Calculated properties

| Compound | Space group | Functional | Remark | Result |
|---|---|---|---|---|
| Dy6TeO12 | R-3, #148 | r2SCAN meta-GGA | 4f moments left out | net magnetic moment 0.00 μB per atom |
| Cu5HgSn2Te4Se4 (101) | P-42m, #111 | r2SCAN meta-GGA | - | work function 5.06 eV |